1. VNiF₆ in R3̄, no. 148, on the lattice of NiWF6: SevenNet-l3i5 (machine-learned potential) lowest optical phonon at the zone centre (negative if imaginary) 54.09 cm⁻¹